DFT results

r²SCAN+rVV10 predicts that a bilayer of PtSSe (S-Pt-Se from the bottom) on GaS with its upper layer shifted 7/12 of the cell's long diagonal from AbbA AbC stacking (sites lettered bottom to top, anions in capitals, strained to a common lattice, AbbA BcA at 1/3) (remark: not checked against measurements) has an E_rel vs. AbbA BcA stacking of 12.19 meV per unit cell, a perpendicular distance between facing atomic planes of neighbouring layers of 3.122 Å and an electrostatic potential offset between vacuum plateaus (top minus bottom) of 611.5 mV.

HSE06-D3(BJ) on r²SCAN+rVV10 geometries predicts that the AbbA CaB-stacked ZrSSe/GaSe heterobilayer with ZrSSe on top, ordered S-Zr-Se from the bottom (stacking sequence read from the bottom up, capital letters denote anions, lattice-matched by strain) (remark: not checked against measurements; sensitive to the layer spacing, which this method didn't relax) has an E_rel vs. AbbA BcA stacking of 16.49 meV per unit cell.